Calculated properties

When the Cl-transfer step from adsorbed SiCl₂CH₃ to the Cu(111) surface, SiCl₂CH₃* → SiClCH₃* + Cl* is calculated with optB88-vdW//rev-vdW-DF2 (remark: not checked against measurements), the ΔE of reaction with adsorbates at infinite separation is 0.09 eV.
When the O-transfer step from adsorbed CH₂CO to the Ni(111) surface, CH₂CO* → CH₂C* + O* is calculated with RPBE//rev-vdW-DF2 (remark: not checked against measurements), the ΔE of reaction with adsorbates at infinite separation is -0.41 eV.
We ran r2SCAN+rVV10//rev-vdW-DF2 on the reaction AlH(N(CH3)2)* → AlH* + N(CH3)2* on Al-terminated γ-TiAl(110) (remark: this method puts whole depositions too far uphill; the slab's lower magnetic state isn't used) and found that its ΔE of reaction with adsorbates at infinite separation is 0.26 eV.
When the reaction RuH2* + H* → RuH* + H2* on Ru(0001) is calculated with optB88-vdW//rev-vdW-DF2 (remark: this method puts whole depositions too far uphill), the ΔE of reaction with adsorbates at infinite separation is 0.56 eV.
We ran RPBE//rev-vdW-DF2 on SiI₃CH₂CHCH₂_ad → SiI₂CH₂CHCH₂_ad + I_ad on δ-Ni₂Si (100) (Ni-terminated, axes b < a < c) (remark: not checked against measurements) and found that its ΔE of reaction with adsorbates at infinite separation is -1.99 eV.
When C₂H₄(a) → CH₂CH(a) + H(a) on Al₃Sc(111)-Al/Sc is calculated with rev-vdW-DF2 (remark: not checked against measurements), the ΔE of reaction with adsorbates at infinite separation is 0.20 eV.
We ran RPBE//rev-vdW-DF2 on CH₃NCH₂(a) → CH₂NCH₂(a) + H(a) on NiSi(111)-Ni/Si (remark: not checked against measurements) and found that its ΔE of reaction with adsorbates at infinite separation is -0.07 eV.
When SiF₄(a) → SiF₃(a) + F(a) on CoSi(100)-Co/Si is calculated with rev-vdW-DF2 (remark: not checked against measurements), the ΔE of reaction with adsorbates at infinite separation is -0.64 eV.
We ran HSE06-D3(BJ)//r2SCAN+rVV10 with a CCSD(T) cluster correction on the reaction H* + H* → H2(g) (recombinative desorption) at the two atoms of one dimer (Si-H and Si-H) on H-terminated Si(001)-(2×1) under +3.0% biaxial strain (2.51 nm² surface cell) (remark: not checked against measurements) and found that its ΔE_rxn (separated products) is 2.10 eV, its reaction energy to the adsorbed products, before desorption is 2.06 eV and its energy required to desorb the gaseous product is 0.04 eV.
We ran r2SCAN+rVV10//rev-vdW-DF2 on CH₃CCCCH₃(ads) → CH₃CC(ads) + CH₃C(ads) on mixed-terminated (Al/Ni) NiAl(110) (remark: not checked against measurements) and found that its ΔE of reaction with adsorbates at infinite separation is 0.24 eV.
We ran rev-vdW-DF2 on the formation of Pt* and Cl* from PtCl* on the Si-terminated PtSi(011) slab (bulk lattice parameters b < a < c) (remark: this method puts whole depositions too far uphill) and found that its ΔE of reaction with adsorbates at infinite separation is -0.35 eV.
We ran r2SCAN+rVV10 on the reaction [C5H7O2]* + MoO2Cl2 → Cl* + [C5H7O2]MoO2Cl* at a full inhibitor layer of acetylacetone (enol) (bound by Hacac + OH* → C5H7O2* + H2O; 3.6 per nm²) on amorphous Al₂O₃ with 7.2 OH/nm² (1.11 nm² supercell) (remark: not checked against measurements; a product has no bond to the surface, and might desorb; one patch of a glass that a learned potential made; the slab has a lower form) and found that its E(adsorbed products) − E(separated reactants) is -1.15 eV.
When the MoBr₄* + SiH₃* → MoBr₃* + SiH₃Br* step on the (112) surface of tetragonal MoSi₂ with Si termination is calculated with RPBE//rev-vdW-DF2 (remark: this method puts whole depositions too far uphill), the ΔE of reaction with adsorbates at infinite separation is -0.94 eV.
When the reaction MoO2Cl2 → MoO2Cl* + Cl* (dissociative adsorption) on AlN(101̄0) surface without adsorbates (0.93 nm² surface cell) is calculated with HSE06-D3(BJ)//r2SCAN+rVV10 (remark: not checked against measurements), the reaction energy from separated reactants to product is -5.12 eV.
We ran r2SCAN+rVV10//rev-vdW-DF2 on the H-transfer step from adsorbed CH₃CHCH₂ to the Mo(110) surface, CH₃CHCH₂* → CH₂CHCH₂* + H* (remark: not checked against measurements) and found that its ΔE of reaction with adsorbates at infinite separation is -0.79 eV.
We ran ωB97M-V//r2SCAN+rVV10 on the reaction Ru(tmm)(CO)3 → Ru(tmm)(CO)2* + CO (Ru(tmm)(CO)3 = tricarbonyl(trimethylenemethane)ruthenium) at a full inhibitor layer of butanoic acid (bound by nPrCOOH + OH* → C4H7O2* + H2O; 3.4 per nm²), less one molecule per cell, on amorphous SiO₂ with 4.1 OH/nm² (1.45 nm² supercell) (remark: not checked against measurements; one patch of a glass that a learned potential made; the slab has a lower form) and found that its E(adsorbed products) − E(separated reactants) is 0.50 eV and its overall energy change of reaction from isolated reactants to isolated products is 0.64 eV.
When the reaction RhCp(CO)2* → Rh(cyclo[CCHCHCHCH])(CO)2* + H* on Rh(211) is calculated with optB88-vdW//rev-vdW-DF2 (remark: this method puts whole depositions too far uphill; a bond is so stretched that an adsorbate may be little more than its pieces), the ΔE of reaction with adsorbates at infinite separation is 0.16 eV.
When the reaction Si-O + H2O → Si-OH + H-O of one molecule with one Si-O bond in a-Si₄O₅N₂ (scissile bond of 1.65 Å chosen to give a low-energy transition structure, attacked Si center bearing 2 O and 2 N, departing O 2-fold coordinated by Si with a bond angle of 91°) is calculated with r2SCAN+rVV10 (remark: this method missed its lab check on reaction energies; a learned potential made the glass), the energy change on reaction, starting from the free gas and the gas-free glass (negative when favoured) is -1.21 eV.
We ran rev-vdW-DF2 on the surface reaction TiF₄(ads) + AlCl₂(ads) → AlCl₂F(ads) + TiF₃(ads) on Al-terminated Al₃Ti(110) (remark: this method puts whole depositions too far uphill) and found that its ΔE of reaction with adsorbates at infinite separation is 0.41 eV.
We ran optB88-vdW//rev-vdW-DF2 on the reaction SiBr3I* → SiBr3* + I* on Si-terminated C49-TiSi2(021) (axes a < c < b) (remark: not checked against measurements) and found that its ΔE of reaction with adsorbates at infinite separation is -1.37 eV.
When Ir(C₂H₅)Cl₂* dissociation into IrCl₂* and C₂H₅* on Ir(111) is calculated with r2SCAN+rVV10//rev-vdW-DF2 (remark: this method puts whole depositions too far uphill; a bond is so stretched that an adsorbate may be little more than its pieces), the ΔE of reaction with adsorbates at infinite separation is -0.14 eV.
When the reaction Mo((CH3)3CN)(N(CH3)2)* → Mo(N(CH3)2)* + (CH3)3CN* on Si-terminated Mo5Si3(110) is calculated with rev-vdW-DF2 (remark: this method puts whole depositions too far uphill; a ligand is bound by another atom than usual), the ΔE of reaction with adsorbates at infinite separation is -0.04 eV.
We ran RPBE//rev-vdW-DF2 on the reaction Ta(NH)F2* → Ta(HF)NF* on N-terminated ε-TaN(10-11) (remark: this method puts whole depositions too far uphill) and found that its ΔE of reaction with adsorbates at infinite separation is 1.73 eV.
We ran ωB97M-V//r2SCAN+rVV10 on the reaction Si-H* + Ru(tmm)(CO)3 → Si-Ru(CO)3(tmm·H)* (Ru(tmm)(CO)3 = tricarbonyl(trimethylenemethane)ruthenium) on Si₀.₅Ge₀.₅(100)-(2×1) with the dangling bond of each dimer atom saturated by one H (1.22 nm² supercell) (remark: not checked against measurements; one random arrangement of the alloy) and found that its E(adsorbed products) − E(separated reactants) is -0.97 eV.
When AlH₂Cl(a) → AlH₂(a) + Cl(a) on RhAl(110)-Al/Rh is calculated with rev-vdW-DF2 (remark: this method puts whole depositions too far uphill), the ΔE of reaction with adsorbates at infinite separation is 0.57 eV.
We ran optB88-vdW//rev-vdW-DF2 on the reaction of adsorbed WCl₆ with adsorbed Si(CH₃)₃ to form adsorbed WCl₅ and SiCl(CH₃)₃ on W(110) (remark: this method puts whole depositions too far uphill) and found that its ΔE of reaction with adsorbates at infinite separation is -2.45 eV.
We ran ωB97M-V//r2SCAN+rVV10 on the reaction N-H* + Si2H6 → N-SiH3* + SiH4 on amorphous Si₂N₂O substrate exposing 1.7 NH₂, 3.4 OH and 3.4 NH sites per square nanometer (1.18 nm² supercell) (remark: not checked against measurements; its edge-sharing tetrahedra may be unusually reactive; one patch of a glass that a learned potential made; the slab has a lower form) and found that its E(adsorbed products) − E(separated reactants) is -0.87 eV, its overall energy change of reaction from isolated reactants to isolated products is -0.60 eV and its energy of desorption of the volatile product is 0.27 eV.
When SiI₂OH* → SiI₂* + OH* on Si-terminated Mo₃Si(110) is calculated with optB88-vdW//rev-vdW-DF2 (remark: not checked against measurements), the ΔE of reaction with adsorbates at infinite separation is 0.42 eV.
When the reaction Cl* + H* → HCl(g) (recombinative desorption) at two bonded surface atoms (Si-Cl and C-H) on otherwise H-passivated 4H-SiC(112̄0) (1.07 nm² surface cell) is calculated with ωB97M-V//r2SCAN+rVV10 (remark: not checked against measurements), the ΔE_rxn (separated products) is 4.15 eV.
We ran ωB97M-V//r2SCAN+rVV10 on the reaction OH* + H* → O* + H2(g) (elimination from an adsorbed fragment; the group's H leaves with the other site's H) at two neighbouring top atoms (Ga-OH and Ga-H) on otherwise H-covered GaN(0001) (H on three top atoms in four, 1.05 nm² cell) (remark: not checked against measurements; the surface rearranged as it relaxed) and found that its ΔE_rxn (separated products) is 1.40 eV, its reaction energy to the adsorbed products, before desorption is 1.26 eV and its energy required to desorb the gaseous product is 0.14 eV.
When the reaction chain-C6* → CCCCC* + C* on Al-terminated RuAl(100) (chain-C6: a chain of bare carbon atoms) is calculated with RPBE//rev-vdW-DF2 (remark: not checked against measurements), the ΔE of reaction with adsorbates at infinite separation is 0.50 eV.
When the etch step (*N)SiF3 + H(g) → *NH + SiF3(g) (H• breaking the last Si-N back bond, from the N side; once the site has reacted with 2 HF) on a-Si₃N₄ with coverages of 4.3 nm⁻² for F and 4.3 nm⁻² for NH (at a site with one Si that starts bonded to F at 1.57, F at 1.58, F at 1.58 and N at 1.67 Å, whose 1.67 Å bond breaks, 1.16 nm² cell) is calculated with HSE06-D3(BJ)//r2SCAN+rVV10 (remark: not checked against measurements; its edge-sharing tetrahedra may be unusually reactive; one patch of a glass that a learned potential made; one site of one small amorphous model; the surface is metastable, as it has a lower form), the relative energy of the separated products (separated reactants = 0) is 0.64 eV, the final-state energy relative to the separated reactants (products still adsorbed) is -0.15 eV and the E_des of the gaseous product is 0.80 eV.